First-principles data

| Compound | Symmetry | Functional | Calculated density [g/cm³] | ΔE vs. competing phases [meV/atom] | Cohesive energy [eV atom⁻¹] | DOS at the Fermi level [per eV per atom] |
|---|---|---|---|---|---|---|
| InSn5Ta2S4 | P-6m2, No. 187 | r2SCAN+rVV10 | 7.28 | 71 | 4.68 | 0.36 |